Calculated properties

Task: estimate the r²SCAN+rVV10 result for the etch step *TiBr2 + HBr(g) → *TiBr2-Br + H (on 1 O), where Br is shared with Ti (HBr splitting its H-Br bond; once the site has reacted with 2 HBr) on bare anatase TiO2(001) (1.28 nm² cell) (remark: the reference surface relaxed to a lower form; the surface is metastable, as it has a lower form).
Answer: Ti-Br distance at the transition state (a bond that the reaction forms) 2.97 Å, Br-H distance at the transition state (a bond that the reaction breaks) 1.66 Å and lower bound on the transition state's imaginary frequency 848 cm-1